Simulation summary

The reaction O-H* + AlEt3 → O-AlEt2* + C2H6 (AlEt3 = triethylaluminium) on methylated a-SiO2 slab modeling SiOCH, bearing 2.8 Si-CH3 groups and 1.4 OH groups per nm² (cell footprint 1.45 nm²) was studied in r²SCAN+rVV10 (remark: one patch of a glass that a learned potential made; the slab may have a lower form), where its Bader partial charge on the reacting O atom in the transition-state structure equals -1.56 e, its Bader partial charge on the reacting H atom in the transition-state structure equals 0.54 e, its Bader partial charge on the reacting Al atom in the transition-state structure equals 2.40 e and its Bader partial charge on the reacting C atom in the transition-state structure equals -0.65 e.